Calculated properties

## a free-standing (-111) film of 6 cation layers cut from monoclinic (P21/c) HfO2, bare
r2SCAN+rVV10 results
remark: the same calculation in HSE06 missed its lab check; the k-mesh can miss a band edge
E_vac − E_VBM(bulk) averaged over both surfaces: 7.29 eV

## a free-standing (001) film of 6 cation layers cut from tetragonal (P42/nmc) ZrO2, indexed on a 3.6 × 3.6 × 5.2 Å cell, with 1 × (O replaced by NH) on each face per 26 Å² cell
HSE06 on r2SCAN+rVV10 geometries results
remark: not checked against measurements; sensitive to the arrangement of H; the k-mesh can miss a band edge
IP (average of both sides): 6.29 eV
E_vac − E_CBM averaged over both faces: 2.37 eV
calculated energy gap (counting any surface states): 3.92 eV

## a free-standing (001) film of 6 cation layers cut from polar orthorhombic (Pca21) Hf0.5Zr0.5O2, polar axis c, Hf and Zr in alternate planes, with 2 NH3 taken up on each face per 26 Å² cell, faces named by its polarization as cut
HSE06 on r2SCAN+rVV10 geometries results
remark: not checked against measurements; the film left that phase as it relaxed, and what it became depends on the search; sensitive to the arrangement of H; the k-mesh can miss a band edge
IP of the P+ surface: 4.42 eV
E_vac − E_VBM at the negative polar surface: 5.63 eV

## suspended 7-cation-layer-thick TiO₂ membrane cut parallel to the (100) plane of anatase (I41/amd), bare
r2SCAN+rVV10 results
remark: not checked against measurements; the k-mesh can miss a band edge
IP (average of both sides): 7.34 eV
E_vac − E_CBM averaged over both faces: 4.71 eV
calculated energy gap (counting any surface states): 2.63 eV